{"formula": "Hf2Al3Y2NaO12", "sg": "I41/acd", "case": "element: Al", "xc": "r2SCAN-L", "Al-27 nuclear magnetic shielding σ averaged over sites [ppm]": 537, "variation in ²⁷Al NMR shielding among crystallographic sites [ppm]": 1}